When F on O's site next to Zr on Al's site in α-Al2O3 (R-3c) (charge +1, spin 1/2, about C1 symmetry) is calculated with HSE06, the net unpaired spin on all aluminum atoms combined is 0.06 electrons, the net unpaired spin on all fluorine atoms combined is 0.08 electrons, the net unpaired spin on all oxygen atoms combined is 0.19 electrons and the net unpaired spin on all zirconium atoms combined is 0.68 electrons. When the magnesium–hydrogen complex (Mg_Al–H_i) in AlN (aluminum nitride) (charge -1, spin 1/2, about Cs symmetry) is calculated with PBEsol on HSE06 geometries (remark: this charge is never the stable one), the net unpaired spin on all aluminum atoms combined is 0.11 electrons, the net unpaired spin on all hydrogen atoms combined is 0.47 electrons, the net unpaired spin on all magnesium atoms combined is 0.00 electrons and the net unpaired spin on all nitrogen atoms combined is 0.42 electrons.